DFT results

Formula	Space group	Case	Method	Result
Hf5Te4	I4/m	neutral Te vacancy, Te-rich	r²SCAN	unrelaxed defect formation energy 3.85 eV
Ba4Zr3TiO12 (barium zirconium titanium oxide)	I4mm	neutral Ti vacancy defect (VTi), Ti-rich	r²SCAN	unrelaxed defect formation energy 18.23 eV; total magnetic moment change ΔM 2 μ_B
cubic Sc2O3	Ia-3	neutral Sc vacancy, site 24d at 0.29 0 0.25, Sc-rich	r²SCAN	unrelaxed defect formation energy 15.40 eV; total magnetic moment change ΔM 1 μ_B
Ni3PdSi4	P21/m	neutral Si vacancy, site 2e at 0.2 0.25 0.04, Si-rich	r²SCAN	unrelaxed defect formation energy 1.50 eV; total magnetic moment change ΔM 0.0 μ_B
Ta-Pd compound TaPd	P4/nmm	neutral Pd vacancy defect (VPd), Pd-rich	r²SCAN	unrelaxed defect formation energy 2.59 eV; total magnetic moment change ΔM 0.0 μ_B
L21 Co2TiSi	-	neutral Ti vacancy defect (VTi), Ti-rich	r²SCAN	unrelaxed defect formation energy 3.57 eV; total magnetic moment change ΔM -4 μ_B
BaSb2 (barium antimonide)	P21/m	neutral Sb vacancy defect (VSb), site 2e at 0.45 0.25 0.9, Sb-rich	r²SCAN+rVV10	unrelaxed defect formation energy 1.20 eV
Mg2Rh5GaB2 (magnesium rhodium gallium boride)	P4/mbm	neutral Mg vacancy defect (VMg), Mg-rich	r²SCAN	unrelaxed defect formation energy 3.10 eV; total magnetic moment change ΔM 0.0 μ_B
Mo6Co6C (molybdenum cobalt carbide)	Fd-3m	neutral Co vacancy defect (VCo), site 32e at 0.21 0.21 0.21, Co-rich	r²SCAN	unrelaxed defect formation energy 1.84 eV; total magnetic moment change ΔM -1.8 μ_B
Ba2YAg5S6	C2/m	neutral Y vacancy, Y-rich	r²SCAN	unrelaxed defect formation energy 9.29 eV
3R-MoSeS	R3m	neutral S vacancy, S-rich	r²SCAN+rVV10	unrelaxed defect formation energy 3.44 eV; total magnetic moment change ΔM 0.0 μ_B
Mn2(PO4)Cl	Pna21	neutral P vacancy defect (VP), P-rich	r²SCAN+U	unrelaxed defect formation energy 15.87 eV; total magnetic moment change ΔM 1 μ_B
Nb3Ga2	P4/mbm	neutral Nb vacancy, site 4h at 0.18 0.68 0.5, Nb-rich	r²SCAN	unrelaxed defect formation energy 3.91 eV; total magnetic moment change ΔM 0.0 μ_B
CoSc7Br12 (cobalt scandium bromide)	R-3	neutral Br vacancy defect (VBr), site 18f at 0.02 0.59 0.66, Br-rich	r²SCAN+rVV10	unrelaxed defect formation energy 3.99 eV; total magnetic moment change ΔM 1 μ_B
MoNiP (molybdenum nickel phosphide)	P-62m	neutral P vacancy defect (VP), site 2d at 1/3 2/3 0.5, P-rich	r²SCAN	unrelaxed defect formation energy 3.16 eV; total magnetic moment change ΔM 0.0 μ_B
V6Si5 (vanadium silicide)	Ibam	neutral vanadium vacancy defect (Va_V), site 8g at 0 0.31 0.25, V-rich	r²SCAN	unrelaxed defect formation energy 2.61 eV; total magnetic moment change ΔM -1.7 μ_B
monoclinic Nb12O29	-	neutral Nb vacancy defect (VNb), site 4i at 0.07 0 0.6, Nb-rich	r²SCAN	unrelaxed defect formation energy 11.73 eV
Tm2Ni12P7 (thulium nickel phosphide)	P-6	neutral Tm vacancy defect (VTm), site 1d at 1/3 2/3 0.5, Tm-rich	r²SCAN	unrelaxed defect formation energy 4.05 eV; change in the non-4f part of the net moment 0.0 μ_B
SrGa2S4 (strontium gallium sulfide)	Cccm	neutral Ga vacancy defect (VGa), Ga-rich	r²SCAN	unrelaxed defect formation energy 5.86 eV; total magnetic moment change ΔM 1 μ_B
monoclinic gadolinium molybdate	-	neutral Mo vacancy defect (VMo), site 4e at 0 0.88 0.25, Mo-rich	r²SCAN	unrelaxed defect formation energy 17.51 eV; total magnetic moment change ΔM -2 μ_B
ZrNb3Ga2C2 (zirconium niobium gallium carbide)	P3m1	neutral C vacancy defect (VC), site 1c at 2/3 1/3 0.41, C-rich	r²SCAN	unrelaxed defect formation energy 2.68 eV; total magnetic moment change ΔM 0.0 μ_B
YZn3P3 (yttrium zinc phosphide)	P63/mmc	neutral Zn vacancy defect (VZn), site 4f at 1/3 2/3 0.63, Zn-rich	r²SCAN	unrelaxed defect formation energy 1.79 eV; total magnetic moment change ΔM 0.0 μ_B
RbYGeSe3	P21/m	neutral Rb vacancy, Rb-rich	r²SCAN+rVV10	unrelaxed defect formation energy 3.35 eV
CrSi2-type niobium digermanide	-	neutral Nb vacancy defect (VNb), Nb-rich	r²SCAN	unrelaxed defect formation energy 3.15 eV; total magnetic moment change ΔM 0.0 μ_B